Simulation summary

Ba2FeNbO6 (P4/mmm)
functional: AM05
magnetic moment: 0.4 μB/atom

orthorhombic VWO5 (Pmn21), pressure: 6 GPa
functional: DFT (PBEsol)
magnetic moment: 0.1 μB/atom

rhombohedral CoNi2Cu2 (R-3m)
functional: DFT (PBEsol)
magnetic moment: 0.5 μB/atom

orthorhombic Mn2GaB (Pmn21)
functional: LDA (VWN)
magnetic moment: 0.9 μB/atom

Ni
functional: DFT (LDA)
magnetic moment: 0.6 μB/atom
measured: saturation moment per atom 0.616 μB (near 0 K)

rhombohedral Fe3GaO6 (R3), ε_biax = +1% in the (0001) plane, all other strains zero
functional: DFT (LDA)
magnetic moment: 0.5 μB/atom

PdCo (P-3m1)
functional: DFT (PBE)
magnetic moment: 1.1 μB/atom
measured: PdCo (phase not stated): saturation moment per atom 1.16 μB

Co2Si (Pnma)
functional: DFT (PBEsol)
magnetic moment: 0.1 μB/atom

tetragonal Sn2HfRuO6 (P4/mmm), pressure: 16 GPa
functional: DFT (PBEsol)
magnetic moment: 0.1 μB/atom

Fe2CoNi5 (Pmmm)
functional: rev-vdW-DF2
magnetic moment: 1.3 μB/atom

orthorhombic CoAgCu (Imm2)
functional: DFT (LDA)
magnetic moment: 0.5 μB/atom

Co3Pd (C2/m)
functional: BLYP
magnetic moment: 1.4 μB/atom

monoclinic FeCoB2 (P21/m)
functional: DFT (LDA)
magnetic moment: 0.2 μB/atom

BaMnIn4O8 (Imm2)
functional: DFT (r2SCAN)
magnetic moment: 0.4 μB/atom

rhombohedral Bi2RuFeO6 (R3), -3.6% (0001) biaxial strain
functional: WC
magnetic moment: 0.4 μB/atom

MnCoPtNi (Imma), -3% biaxial strain in the (001) plane, other dimensions held
functional: DFT (PBEsol)
magnetic moment: 1.2 μB/atom